Calculated properties

compound; symmetry; method; result
MnAsO4·H2O; #15; r2SCAN+U; "spin polarisation of a current along its best direction 0.0 %; largest altermagnetic splitting 0.00 eV; mean altermagnetic splitting 0.000 eV; lead of the best altermagnetic order over the best other -2.4 meV per magnetic atom"
VF2; P42/mnm; DFT (r2SCAN); "spin polarisation of a current along its best direction 0.0 %; largest altermagnetic splitting 0.00 eV; mean altermagnetic splitting 0.000 eV; lead of the best altermagnetic order over the best other -5.7 meV per magnetic atom"
H3 Mn1 O3; #19; r2SCAN+U+rVV10; "spin polarisation of a current along its best direction 0.0 %; largest altermagnetic splitting 0.00 eV; mean altermagnetic splitting 0.000 eV; lead of the best altermagnetic order over the best other -3.7 meV per magnetic atom"
Cr2 F11 K4 Mg1; #51; r2SCAN+U; "spin polarisation of a current along its best direction 0.0 %; largest altermagnetic splitting 0.00 eV; mean altermagnetic splitting 0.000 eV"
Cr1 H4 Na1; #14; DFT (r2SCAN); "spin polarisation of a current along its best direction 0.0 %; largest altermagnetic splitting 0.00 eV; mean altermagnetic splitting 0.000 eV; lead of the best altermagnetic order over the best other -2.6 meV per magnetic atom"
Cr1 Ge1 Li1 O4; #63; r2SCAN+U; "spin polarisation of a current along its best direction 0.0 %; largest altermagnetic splitting 0.00 eV; mean altermagnetic splitting 0.000 eV; lead of the best altermagnetic order over the best other -0.9 meV per magnetic atom"
Cl2 Co2 Se1; #119; DFT (r2SCAN); "spin polarisation of a current along its best direction 0.0 %; largest altermagnetic splitting 0.00 eV; mean altermagnetic splitting 0.000 eV; lead of the best altermagnetic order over the best other -27.0 meV per magnetic atom"
Fe1 Mn1 N2; #216; DFT (r2SCAN); "spin polarisation of a current along its best direction 16 %; largest altermagnetic splitting 0.36 eV; mean altermagnetic splitting 0.102 eV; lead of the best altermagnetic order over the best other 40.8 meV per magnetic atom"
Fe3 O4 Sr1; #223; r2SCAN+U; "spin polarisation of a current along its best direction 0.0 %; largest altermagnetic splitting 0.00 eV; mean altermagnetic splitting 0.000 eV; lead of the best altermagnetic order over the best other -21.2 meV per magnetic atom"
4H-BaMnO3; -; r2SCAN+U; "spin polarisation of a current along its best direction 0.0 %; largest altermagnetic splitting 0.00 eV; mean altermagnetic splitting 0.000 eV; lead of the best altermagnetic order over the best other -48.5 meV per magnetic atom"
Cr2 O5 Ti1; #9; r2SCAN+rVV10; "spin polarisation of a current along its best direction 0.0 %; largest altermagnetic splitting 0.00 eV; mean altermagnetic splitting 0.000 eV; lead of the best altermagnetic order over the best other -6.4 meV per magnetic atom"
Mn4NI5; I-4; r2SCAN+U; "spin polarisation of a current along its best direction 0.0 %; largest altermagnetic splitting 0.00 eV; mean altermagnetic splitting 0.000 eV; lead of the best altermagnetic order over the best other -1.8 meV per magnetic atom"
Cr1 Mo1 O7 V1; #2; r2SCAN+U; "spin polarisation of a current along its best direction 0.0 %; largest altermagnetic splitting 0.00 eV; mean altermagnetic splitting 0.000 eV"
F6 Na2 Tc1; #136; DFT (r2SCAN); "spin polarisation of a current along its best direction 0.0 %; largest altermagnetic splitting 0.00 eV; mean altermagnetic splitting 0.000 eV; lead of the best altermagnetic order over the best other 0.0 meV per magnetic atom"
stannite-type Cu2CoSnS4; -; DFT (r2SCAN); "spin polarisation of a current along its best direction 0.0 %; largest altermagnetic splitting 0.00 eV; mean altermagnetic splitting 0.000 eV"
RbMnF4; P21/c; r2SCAN+U; "spin polarisation of a current along its best direction 0.0 %; largest altermagnetic splitting 0.00 eV; mean altermagnetic splitting 0.000 eV; lead of the best altermagnetic order over the best other -27.5 meV per magnetic atom"
F2 Ir1 O2; #14; DFT (r2SCAN); "spin polarisation of a current along its best direction 0.0 %; largest altermagnetic splitting 0.00 eV; mean altermagnetic splitting 0.000 eV; lead of the best altermagnetic order over the best other -1.9 meV per magnetic atom"
Cs4 F10 Ni3; #64; r2SCAN+U; "spin polarisation of a current along its best direction 0.0 %; largest altermagnetic splitting 0.00 eV; mean altermagnetic splitting 0.000 eV; lead of the best altermagnetic order over the best other -0.2 meV per magnetic atom"
Ba1 Ni1 O2; #122; r2SCAN+U; "spin polarisation of a current along its best direction 0.0 %; largest altermagnetic splitting 0.00 eV; mean altermagnetic splitting 0.000 eV; lead of the best altermagnetic order over the best other 0.0 meV per magnetic atom"
Cs1 La1 Mn1 Se3; #63; r2SCAN+rVV10; "spin polarisation of a current along its best direction 0.0 %; largest altermagnetic splitting 0.00 eV; mean altermagnetic splitting 0.000 eV"
trirutile-type Li2MoF6; -; r2SCAN+U; "spin polarisation of a current along its best direction 0.0 %; largest altermagnetic splitting 0.00 eV; mean altermagnetic splitting 0.000 eV; lead of the best altermagnetic order over the best other 0.0 meV per magnetic atom"
Ag1 B1 F5; #85; DFT (r2SCAN); "spin polarisation of a current along its best direction 0.0 %; largest altermagnetic splitting 0.00 eV; mean altermagnetic splitting 0.000 eV"
α-MnSe; #225; r2SCAN+rVV10; "spin polarisation of a current along its best direction 0.0 %; largest altermagnetic splitting 0.00 eV; mean altermagnetic splitting 0.000 eV"
Cr2 Fe1 O4; #63; r2SCAN+U; "spin polarisation of a current along its best direction 0.0 %; largest altermagnetic splitting 0.00 eV; mean altermagnetic splitting 0.000 eV; lead of the best altermagnetic order over the best other -34.2 meV per magnetic atom"
orthorhombic BaVS3; #36; r2SCAN+rVV10; "spin polarisation of a current along its best direction 0.0 %; largest altermagnetic splitting 0.00 eV; mean altermagnetic splitting 0.000 eV; lead of the best altermagnetic order over the best other -22.3 meV per magnetic atom"
F6 Mn1 V1; #102; r2SCAN+U; "spin polarisation of a current along its best direction 0.0 %; largest altermagnetic splitting 0.00 eV; mean altermagnetic splitting 0.000 eV; lead of the best altermagnetic order over the best other -3.7 meV per magnetic atom"
Ba1 Mo1 O3; #15; r2SCAN+U; "spin polarisation of a current along its best direction 0.0 %; largest altermagnetic splitting 0.00 eV; mean altermagnetic splitting 0.000 eV; lead of the best altermagnetic order over the best other -23.0 meV per magnetic atom"
Cs2 Mn3 Te4; #72; r2SCAN+rVV10; "spin polarisation of a current along its best direction 0.0 %; largest altermagnetic splitting 0.00 eV; mean altermagnetic splitting 0.000 eV; lead of the best altermagnetic order over the best other -108.0 meV per magnetic atom"
H3 K1 Mn1; #63; DFT (r2SCAN); "spin polarisation of a current along its best direction 0.0 %; largest altermagnetic splitting 0.00 eV; mean altermagnetic splitting 0.000 eV"
VPO4·H2O; #15; r2SCAN+rVV10; "spin polarisation of a current along its best direction 0.0 %; largest altermagnetic splitting 0.00 eV; mean altermagnetic splitting 0.000 eV; lead of the best altermagnetic order over the best other -2.8 meV per magnetic atom"
Ni2(BO3)(NO3); R32; r2SCAN+U; "spin polarisation of a current along its best direction 0.0 %; largest altermagnetic splitting 0.00 eV; mean altermagnetic splitting 0.000 eV; lead of the best altermagnetic order over the best other -1.8 meV per magnetic atom"
As1 Cr1 Cu1 O5; #15; r2SCAN+U; "spin polarisation of a current along its best direction 0.0 %; largest altermagnetic splitting 0.00 eV; mean altermagnetic splitting 0.000 eV; lead of the best altermagnetic order over the best other -4.0 meV per magnetic atom"